DFT results

| formula | space group | case | theory | result | expt. |
|---|---|---|---|---|---|
| ordered Zr0.5Ti0.5S2 | P21/m | - | DFT-PBEsol | calculated band gap 0.42 eV | - |
| MoRh9 intermetallic | P-6m2 | - | DFT (r2SCAN) | average volume per atom 13.9 Å^3/atom | - |
| β-gallium nitride | - | (001) biaxial strain, ε = +0.8% | DFT (LDA) | calculated minimum direct energy gap 1.689 eV | unstrained GaN (zincblende, F-43m): band gap 3.3 eV (0 K) |
| InHgH2O2 | C2 | - | DFT-PBEsol | average volume per atom 13.0 Å^3/atom | - |
| magnesium cadmium vanadium oxide Mg2CdV2O8 | P21/c | - | PBE+U | net spin moment 0.00 Bohr magnetons per atom | - |
| LuFePt intermetallic | Imma | - | PET-OMat-S (machine-learned potential) | bulk modulus K 118 GPa | - |
| Zn2PBr | - | ultrathin sheet | DFT-PBEsol | calculated minimum direct energy gap 0.252 eV | - |
| GeSi7 | R3m | +1.6% biaxial strain in the (0001) plane | revTPSS | hole effective mass (harmonic mean over directions) 0.218 m₀ | - |